According to DFT-LDA, InAlPAs (space group P3m1) (+1% biaxial strain in the (0001) plane) (remark: without LO-TO splitting) has a highest phonon wavenumber at q = 0 (without LO–TO splitting) of 413 cm⁻¹.
At the SCAN level, TaLuO4 (space group P-4m2) shows a computed energy band gap of 2.52 eV.